Calculated properties

Formula	Case	Method	Remark	Result
a-SiO2 with a surface OH coverage of 4.1 per nm²	reaction [C5H8O2]H* + RuO4 → [C5H8O2]ORuO2(OH)* at a full inhibitor layer of pivalic acid (bound by tBuCOOH + OH* → C5H9O2* + H2O; 2.8 per nm²), less one molecule per cell,, surface cell area 1.45 nm², p = 10 Pa	transition-state theory on rev-vdW-DF2//r2SCAN+rVV10	not checked against measurements; one patch of a glass that a learned potential made; the slab has a lower form; with estimated vibrations	Arrhenius activation energy of the reaction from the adsorbed state (250 °C) 1.24 eV; log10 of the rate constant of the reaction from the adsorbed state in s⁻¹ (250 °C) 0.1; log10 of the reverse rate constant in s⁻¹ (250 °C) -5.0; log10 of the reaction probability per collision (250 °C) -11.9
bare Mo(110)	reaction Mo(cht)(CO)3 → Mo(cht)(CO)2* + CO* (Mo(cht)(CO)3 = tricarbonyl(cycloheptatriene)molybdenum), 1.12 nm² cell, gas at 10 Pa	transition-state theory on r2SCAN+rVV10	this method missed its lab check on sticking probabilities; a higher saddle may lie on the way; the adsorbed molecule has a nearly broken bond	Arrhenius activation energy of the reaction from the adsorbed state (250 °C) 0.45 eV; log10 of the prefactor of the reaction from the adsorbed state in s⁻¹ (250 °C) 12.4; log10 of the rate constant of the reaction from the adsorbed state in s⁻¹ (250 °C) 8.1; log10 of the forward rate per site in s⁻¹, ignoring the reverse reaction (250 °C) 4.1
a-Ta2O5 with a surface OH coverage of 4.7 per nm²	reaction O-[C3H9Si]* + MoO2Cl2 → O-MoOCl2(O[C3H9Si])* at a full inhibitor layer of (dimethylamino)trimethylsilane (bound by SiMe3(NMe2) + H* → SiC3H9* + C2H7N; 3.9 per nm²), surface cell area 1.27 nm², p = 10 Pa	transition-state theory on HSE06-D3(BJ)//r2SCAN+rVV10	not checked against measurements; one patch of a glass that a learned potential made; the slab has a lower form; with estimated vibrations	Arrhenius activation energy of the reaction from the adsorbed state (400 °C) 2.26 eV; log10 of the rate constant of the reaction from the adsorbed state in s⁻¹ (400 °C) -6.1; log10 of the reverse rate constant in s⁻¹ (400 °C) 1.5; log10 of the forward rate per site in s⁻¹, ignoring the reverse reaction (400 °C) -15.3
bare W(110) surface	reaction Mo(PhEt)2 → C16H19Mo* + H* (by C-H scission; Mo(PhEt)2 = bis(ethylbenzene)molybdenum) at a full inhibitor layer of acetylacetone (enol) (bound by Hacac → C5H7O2* + ½ H2; 2.7 per nm²), surface cell area 1.48 nm², p = 10 Pa	transition-state theory on optB88-vdW//r2SCAN+rVV10	not checked against measurements; an unconfirmed saddle; with estimated vibrations	Arrhenius activation energy of the reaction from the adsorbed state (250 °C) 1.49 eV; log10 of the rate constant of the reaction from the adsorbed state in s⁻¹ (250 °C) -2.7; log10 of the reverse rate constant in s⁻¹ (250 °C) 11.3; log10 of the reaction probability per collision (250 °C) -13.2
a-HfO2 with a surface OH coverage of 6.7 per nm²	reaction O-H* + Ru(EtCp)2 → O-Ru(EtCp)* + EtCpH (Ru(EtCp)2 = bis(ethylcyclopentadienyl)ruthenium) at a full inhibitor layer of aniline (bound by aniline + OH* → C6H6N* + H2O; 4.2 per nm²), surface cell area 1.19 nm², p = 10 Pa	transition-state theory on r2SCAN+rVV10	not checked against measurements; from a constrained structure, not a true saddle; one patch of a glass that a learned potential made; with estimated vibrations	Arrhenius activation energy of the reaction from the adsorbed state (250 °C) 5.38 eV; log10 of the prefactor of the reaction from the adsorbed state in s⁻¹ (250 °C) 12.5; log10 of the rate constant of the reaction from the adsorbed state in s⁻¹ (250 °C) -39.4; log10 of the reaction probability per collision (250 °C) -51.2
a-Al2O3 with a surface OH coverage of 7.2 per nm²	reaction W(CO)6 → W(CO)5* + CO, surface cell area 1.11 nm², p = 10 Pa	transition-state theory on HSE06-D3(BJ)//r2SCAN+rVV10	r2SCAN+rVV10 missed its lab check on sticking probabilities; includes a surface proton's move; one patch of a glass that a learned potential made; other bonds change too; the slab has a lower form	Arrhenius activation energy of the reaction from the adsorbed state (250 °C) 1.36 eV; log10 of the rate constant of the reaction from the adsorbed state in s⁻¹ (250 °C) -0.2
clean TiN(100) surface	reaction [C2H5S]* + Ru(tmm)(CO)3 → [C2H5S]Ru(tmm)(CO)2* + CO (Ru(tmm)(CO)3 = tricarbonyl(trimethylenemethane)ruthenium) at a full inhibitor layer of ethanethiol (bound by EtSH → C2H5S* + ½ H2; 5.0 per nm²), surface cell area 1.78 nm², p = 10 Pa	transition-state theory on rev-vdW-DF2//r2SCAN+rVV10	not checked against measurements; an unconfirmed saddle; its electronic state is in doubt; other bonds change too; with estimated vibrations	Arrhenius activation energy of the reaction from the adsorbed state (250 °C) 2.15 eV; log10 of the rate constant of the reaction from the adsorbed state in s⁻¹ (250 °C) -9.4
bare Ru(0001) surface	reaction RuCp2 → C10H9Ru* + H* (by C-H scission; RuCp2 = bis(cyclopentadienyl)ruthenium) at a full inhibitor layer of acetylacetone (enol) (bound by Hacac → C5H7O2* + ½ H2; 2.5 per nm²), surface cell area 1.57 nm², p = 10 Pa	transition-state theory on rev-vdW-DF2//r2SCAN+rVV10	not checked against measurements; the inhibitors move aside, over an unknown barrier; with estimated vibrations	Arrhenius activation energy of the reaction from the adsorbed state (250 °C) 1.24 eV; log10 of the rate constant of the reaction from the adsorbed state in s⁻¹ (250 °C) 0.1; log10 of the reverse rate constant in s⁻¹ (250 °C) 10.2; log10 of the reaction probability per collision (250 °C) -10.5
β-Si3N4(0001) with mixed OH/NH termination (6.0 and 6.0 groups per nm², respectively)	reaction O-H* + Ru(cymene)(chd) → O-Ru(cymene)(chd·H)* (Ru(cymene)(chd) = (1,3-cyclohexadiene)(p-cymene)ruthenium), surface cell area 1.50 nm², p = 10 Pa	transition-state theory on optB88-vdW//r2SCAN+rVV10	r2SCAN+rVV10 missed its lab check on sticking probabilities; a lower path may exist; the slab has a lower form	Arrhenius activation energy of the reaction from the adsorbed state (250 °C) 1.38 eV; log10 of the rate constant of the reaction from the adsorbed state in s⁻¹ (250 °C) -0.2; log10 of the reverse rate constant in s⁻¹ (250 °C) 5.5; log10 of the forward rate per site in s⁻¹, ignoring the reverse reaction (250 °C) -5.9
bare tetragonal W2N(001), of the β-Mo2N type	reaction MoO2Cl2 → MoO2Cl* + Cl*, 1.46 nm² cell, gas at 10 Pa	transition-state theory on r2SCAN+rVV10	this method missed its lab check on sticking probabilities; a lower path may exist; the slab has a lower form	Arrhenius activation energy of the reaction from the adsorbed state (250 °C) 0.45 eV; log10 of the prefactor of the reaction from the adsorbed state in s⁻¹ (250 °C) 13.0; log10 of the rate constant of the reaction from the adsorbed state in s⁻¹ (250 °C) 8.6; log10 of the forward rate per site in s⁻¹, ignoring the reverse reaction (250 °C) 4.2
bare Cu(111)	reaction [CH3O3S]* + Ru(tmm)(CO)3 → [CH3O3S]Ru(tmm)(CO)2* + CO (Ru(tmm)(CO)3 = tricarbonyl(trimethylenemethane)ruthenium) at a full inhibitor layer of methanesulfonic acid (bound by MeSO3H → CH3SO3* + ½ H2; 5.4 per nm²), less one molecule per cell,, 1.48 nm² cell, gas at 10 Pa	transition-state theory on optB88-vdW//r2SCAN+rVV10	not checked against measurements; the reference layer relaxed to a lower form; with estimated vibrations	Arrhenius activation energy of the reaction from the adsorbed state (250 °C) 1.67 eV; log10 of the rate constant of the reaction from the adsorbed state in s⁻¹ (250 °C) -3.0; log10 of the reverse rate constant in s⁻¹ (250 °C) 7.7; Arrhenius activation energy of desorption of the gaseous product (250 °C) 0.39 eV; log10 of the rate constant of desorption of the gaseous product in s⁻¹ (250 °C) 10.3; log10 of the reaction probability per collision (250 °C) -14.4
Cu2O(100) with 5.6 bridging OH/nm² (model of native copper oxide)	reaction O-H* + AlMe2(OiPr) → O-AlMe2* + iPrOH (AlMe2(OiPr) = isopropoxodimethylaluminium), surface cell area 1.43 nm², p = 10 Pa	transition-state theory on optB88-vdW//r2SCAN+rVV10	r2SCAN+rVV10 missed its lab check on sticking probabilities; includes a rearrangement of the surface	Arrhenius activation energy of the reaction from the adsorbed state (250 °C) 0.43 eV; log10 of the rate constant of the reaction from the adsorbed state in s⁻¹ (250 °C) 9.3